Computed values

hexagonal InZn3Ag3(0001) slab (P6_3/m), film thickness 4.6 Å by DFT-HSE06 → calculated band gap 0.00 eV
rhombohedral CoY2MgO6 (R-3) by DFT-PBEsol → volume 10.5 Å³ per atom